Simulation summary

Within hybrid DFT (HSE06), the Mg-Pd-Sn compound Mg₂Pd₃Sn in P3̄m1, trigonal is found to have an average DOS within approximately ±0.2 eV of the Fermi level of 0.307 states/eV per atom. Within hybrid DFT (HSE06), cesium silver chloride (Cs₂AgCl) in R3m, rhombohedral is found to have a calculated min. direct gap of 2.250 eV. the Nb-W compound NbW₃ in Immm, orthorhombic (under 8 GPa) was studied in DFT (PBEsol), where its average DOS within approximately ±0.2 eV of the Fermi level equals 0.385 states/eV per atom and its average electron speed at the Fermi level equals 8.032 10⁵ m/s. Within DFT (PBEsol), SrCu2Si in P63/mmc is found to have an atomic volume of 19.1 A^3/atom.